We ran DFT (r2SCAN) on Sr$_{2}$AgAu$_{3}$Al$_{4}$ [No. 115] and found that its elastic constant C$_{11}$ is 128 GPa, its elastic constant C$_{12}$ is 37.7 GPa, its elastic constant C$_{13}$ is 68.1 GPa, its elastic constant C$_{33}$ is 109 GPa, its elastic constant C$_{44}$ is 35.3 GPa and its elastic constant C$_{66}$ is 24.4 GPa. When Ca2CoPt3Si4 [P-4m2] is calculated with DFT (r2SCAN), the elastic constant C$_{11}$ is 196 GPa, the elastic constant C$_{12}$ is 74.3 GPa, the elastic constant C$_{13}$ is 112 GPa, the elastic constant C$_{33}$ is 203 GPa, the elastic constant C$_{44}$ is 62.4 GPa and the elastic constant C$_{66}$ is 42.2 GPa. We ran DFT (r2SCAN) on Sc$_{3}$Pd$_{2}$Ag$_{3}$ [No. 189] and found that its elastic constant C$_{11}$ is 155 GPa, its elastic constant C$_{12}$ is 85.4 GPa, its elastic constant C$_{13}$ is 73.2 GPa, its elastic constant C$_{33}$ is 114 GPa and its elastic constant C$_{44}$ is 39.9 GPa. When MnSeO$_{3}$ [No. 62] is calculated with r2SCAN+U, the elastic constant C$_{11}$ is 139 GPa, the elastic constant C$_{12}$ is 49.8 GPa, the elastic constant C$_{13}$ is 63.8 GPa, the elastic constant C$_{22}$ is 127 GPa, the elastic constant C$_{23}$ is 77.2 GPa and the elastic constant C$_{33}$ is 156 GPa. We ran DFT (r2SCAN) on FeCo₂AuN (iron cobalt gold nitride) [#123] and found that its elastic constant C$_{11}$ is 364 GPa, its elastic constant C$_{12}$ is 156 GPa, its elastic constant C$_{13}$ is 126 GPa, its elastic constant C$_{33}$ is 320 GPa, its elastic constant C$_{44}$ is 70.7 GPa and its elastic constant C$_{66}$ is 80.0 GPa. We ran DFT (r2SCAN) on ScPd$_{6}$In$_{5}$ [No. 65] and found that its elastic constant C$_{44}$ is 63.3 GPa, its elastic constant C$_{55}$ is 59.5 GPa and its elastic constant C$_{66}$ is 18.5 GPa. We ran r2SCAN+rVV10 on CsHoSiS$_{4}$ [No. 19] and found that its elastic constant C$_{44}$ is 12.0 GPa, its elastic constant C$_{55}$ is 6.9 GPa and its elastic constant C$_{66}$ is 17.5 GPa. We ran r2SCAN+rVV10 on FeS6F2 [P-1] and found that its elastic constant C$_{44}$ is 23.5 GPa, its elastic constant C$_{55}$ is 11.1 GPa, its elastic constant C$_{66}$ is 6.0 GPa, its elastic constant C$_{14}$ is 5.9 GPa, its elastic constant C$_{15}$ is -0.5 GPa and its elastic constant C$_{16}$ is -5.3 GPa. When La$_{4}$Pd$_{3}$Al [No. 25] is calculated with DFT (r2SCAN), the elastic constant C$_{44}$ is 21.0 GPa, the elastic constant C$_{55}$ is 9.0 GPa and the elastic constant C$_{66}$ is 23.3 GPa. We ran DFT (r2SCAN) on SrPtO$_{3}$ [No. 63] and found that its elastic constant C$_{11}$ is 355 GPa, its elastic constant C$_{12}$ is 92.6 GPa, its elastic constant C$_{13}$ is 72.3 GPa, its elastic constant C$_{22}$ is 215 GPa, its elastic constant C$_{23}$ is 134 GPa and its elastic constant C$_{33}$ is 312 GPa. When W2Se3S [P-6m2] is calculated with r2SCAN+rVV10, the elastic constant C$_{11}$ is 217 GPa, the elastic constant C$_{12}$ is 46.1 GPa, the elastic constant C$_{13}$ is 10.8 GPa, the elastic constant C$_{33}$ is 48.8 GPa and the elastic constant C$_{44}$ is 16.1 GPa. When Zr2PdAl2 [P4/mbm] is calculated with DFT (r2SCAN) (remark: elastically unstable), the elastic constant C$_{11}$ is 93.1 GPa, the elastic constant C$_{12}$ is 214 GPa, the elastic constant C$_{13}$ is 84.2 GPa, the elastic constant C$_{33}$ is 194 GPa, the elastic constant C$_{44}$ is 98.6 GPa and the elastic constant C$_{66}$ is 68.3 GPa.